Simulation summary

TlIn₂P₃ (I-4m2) by PET-OMat-S (machine-learned potential) → lowest q = 0 optical phonon frequency ν_opt (minus sign if imaginary) 44.73 cm^-1
rock-salt gadolinium nitride, +1% biaxial strain parallel to (110), zero out-of-plane strain by PET-OMat-S (machine-learned potential) → lowest q = 0 optical phonon frequency ν_opt (minus sign if imaginary) -58.46 cm^-1
ordered ZnS₀.₇₅Se₀.₂₅ (P3m1), (11-20) in-plane biaxial strain of +1% by PBEsol → lowest q = 0 optical phonon frequency ν_opt (minus sign if imaginary) 45.92 cm^-1, mean high-frequency relative permittivity 6.367, long-wavelength refractive index n∞ averaged over polarisation directions 2.523
Ca₂TiSnO₆ (P4/mmm) by PBEsol → lowest q = 0 optical phonon frequency ν_opt (minus sign if imaginary) -214.2 cm^-1
C (carbon), nanosheet, biaxially strained in plane by +1.2% by CHGNet 0.3.0 (machine-learned potential) → lowest q = 0 optical phonon frequency ν_opt (minus sign if imaginary) 488.2 cm^-1
W₄S₂Se₃Te₃ (P3m1) by rVV10 → lowest q = 0 optical phonon frequency ν_opt (minus sign if imaginary) 14.03 cm^-1
Ga₄PAs₂Sb (Amm2) by GFN1-xTB (tight binding) → lowest q = 0 optical phonon frequency ν_opt (minus sign if imaginary) 26.27 cm^-1
Na₂KBiF₆ (Fm-3m) by PBEsol → lowest q = 0 optical phonon frequency ν_opt (minus sign if imaginary) -135.8 cm^-1
TiNbCN (P4/mmm) by rev-vdW-DF2 → lowest q = 0 optical phonon frequency ν_opt (minus sign if imaginary) 236.2 cm^-1
ordered Sn₀.₂₅Si₀.₇₅ (P3m1), uniaxially strained by +1.2% along [1-100] by PBEsol → lowest q = 0 optical phonon frequency ν_opt (minus sign if imaginary) 63.94 cm^-1
ScYN2 (P3m1) by PBE → lowest q = 0 optical phonon frequency ν_opt (minus sign if imaginary) 220.1 cm^-1, mean high-frequency relative permittivity 7.035
β′-NbRu, under an applied pressure of 12 GPa by PBEsol → lowest q = 0 optical phonon frequency ν_opt (minus sign if imaginary) 160.9 cm^-1
FeB₂ (iron diboride) (Pnma), (010) in-plane biaxial strain of -2% by PET-OMat-S+D3(BJ) (machine-learned potential) → lowest q = 0 optical phonon frequency ν_opt (minus sign if imaginary) 259.2 cm^-1
alpha-PbO2-type SnO2 (Pbcn), -0.75% uniaxial strain along [100] by PBEsol → lowest q = 0 optical phonon frequency ν_opt (minus sign if imaginary) 136.3 cm^-1
PbBi₂Te₄ (I-4m2) by PBE → lowest q = 0 optical phonon frequency ν_opt (minus sign if imaginary) -72.29 cm^-1
1T-TiSe2 (P-3m1), at 4.5 GPa by GFN1-xTB (tight binding) (remark: doubtful: it relaxed to a cell whose proportions differ from the given one's by over 8%) → lowest q = 0 optical phonon frequency ν_opt (minus sign if imaginary) 136.3 cm^-1
RbLiBi2O6 (R3) by MACE-MPA-0 (machine-learned potential) → lowest q = 0 optical phonon frequency ν_opt (minus sign if imaginary) 86.39 cm^-1
ordered Sn₀.₅Ge₀.₅ (P6₃mc), uniaxially strained by -1.6% along [11-20] by PBE → lowest q = 0 optical phonon frequency ν_opt (minus sign if imaginary) 37.02 cm^-1
1T-SnSSe, +1.5% biaxial strain parallel to (0001), zero out-of-plane strain by PET-MAD-S 1.6+D3(BJ) (machine-learned potential) → lowest q = 0 optical phonon frequency ν_opt (minus sign if imaginary) 138.8 cm^-1
InGaAlP₃ (P3m1) by GFN1-xTB (tight binding) → lowest q = 0 optical phonon frequency ν_opt (minus sign if imaginary) 50.20 cm^-1
wurtzite ZnO (P63mc), +0.5% uniaxial strain along [11-20] by Tersoff (force field) → lowest q = 0 optical phonon frequency ν_opt (minus sign if imaginary) 122.3 cm^-1
In₃GaAs₃Sb (Pm) by PET-OMAD-S (machine-learned potential) → lowest q = 0 optical phonon frequency ν_opt (minus sign if imaginary) 32.79 cm^-1
hcp osmium by PBEsol → lowest q = 0 optical phonon frequency ν_opt (minus sign if imaginary) 168.6 cm^-1
NiMn2Te4 (Fd-3m) by SevenNet-l3i5 (machine-learned potential) → lowest q = 0 optical phonon frequency ν_opt (minus sign if imaginary) 45.43 cm^-1
half-Heusler TiPtGe by PBE → lowest q = 0 optical phonon frequency ν_opt (minus sign if imaginary) 189.8 cm^-1, mean high-frequency relative permittivity 19.80, long-wavelength refractive index n∞ averaged over polarisation directions 4.450, birefringence Δn (ne − no) 0.000
WSiC₂ (P6₃mc), (0001) in-plane biaxial strain of -3% by PBE → lowest q = 0 optical phonon frequency ν_opt (minus sign if imaginary) 58.02 cm^-1
GeSb₂Se₂Te₂, nanosheet by rVV10 → lowest q = 0 optical phonon frequency ν_opt (minus sign if imaginary) 28.66 cm^-1
AlCu (P-6m2), uniaxially strained by -1% along [1-100] by PET-MAD-S 1.6 (machine-learned potential) → lowest q = 0 optical phonon frequency ν_opt (minus sign if imaginary) 180.8 cm^-1
RbLaS₂ (R-3m), (10-10) in-plane biaxial strain of -2.4% by PBEsol → lowest q = 0 optical phonon frequency ν_opt (minus sign if imaginary) 75.47 cm^-1, mean high-frequency relative permittivity 4.924, long-wavelength refractive index n∞ averaged over polarisation directions 2.219
SnCdSSe, sheet, +1.6% biaxial strain in its plane by PBEsol → lowest q = 0 optical phonon frequency ν_opt (minus sign if imaginary) 62.46 cm^-1
Nb₂Se₅ (C2/m) by PBE (remark: doubtful) → lowest q = 0 optical phonon frequency ν_opt (minus sign if imaginary) -82.40 cm^-1
ordered Ti₀.₅Zr₀.₅O₂ (Cmmm), keeping the HfZrO₄ lattice by PBEsol → lowest q = 0 optical phonon frequency ν_opt (minus sign if imaginary) -290.0 cm^-1